crystal	space group	functional	remark	calculated DD-RSH-CAM direct–fundamental gap difference E_g,dir − E_g [eV]
SrNdAlO₄	No. 107	DD-RSH-CAM	4f levels left out	0.27